DFT results

PtFr2F6 [Fm-3m] was studied in HSE06, where its calculated band gap equals 5.00 eV. AgC2N3 [Pnma] (-2.4% biaxial strain in the (100) plane) was studied in HSE12s, where its calculated band gap equals 4.85 eV. Y2Pd4In3 [P-3m1] was studied in r2SCAN+rVV10, where its calculated band gap equals 0.00 eV. Within evGW0@r2SCAN, β-cristobalite-type germanium dioxide [I-42d] is found to have a calculated band gap of 7.11 eV. Experiment gives GeO2 (rutile, P42/mnm) a band gap of 4.6 eV. Within HISS, MnCo3Pt2Ni2 [P-4m2] (at 4 GPa) is found to have a calculated band gap of 0.00 eV. Within HSE06, In8IrCu3 [Pm-3m] is found to have a calculated band gap of 0.00 eV. 1T-molybdenum disulfide [P-3m1] (at 1 GPa) was studied in GFN1-xTB (tight binding) (remark: doubtful: it relaxed to a cell whose proportions differ from the given one's by over 8%), where its calculated band gap equals 0.00 eV. Within LDA, Si5C3 [P-4m2] (at 3 GPa) is found to have a calculated band gap of 0.00 eV. Within PBEsol+DMFT, TiAg2Se3 [Cmc2_1] is found to have a calculated band gap of 0.36 eV. Ni4Rh3PdAs2P2 [Amm2] was studied in PBEsol, where its calculated band gap equals 0.00 eV. Within HSE06, Ag2CuSnSe4 [I-4] is found to have a calculated band gap of 0.00 eV. PtIrLaSi2 [P4/nmm] was studied in r2SCAN+rVV10, where its calculated band gap equals 0.00 eV.